compound; case; functional; remark; E_CBM - E(0/1−) [eV]; E(0/1−) - E_VBM [eV]
N_O in low-density a-InGaZnO4 (5.53 g/cm³); O site, original bond lengths 1.87 Å (Ga) and 2.11, 2.24, 2.42 Å (In); DD-PBE0; "a learned potential made the glass; not checked against measurements, and a related check on crystals missed; a single hole may be bound too weakly; one site in one model"; 1.51; 2.00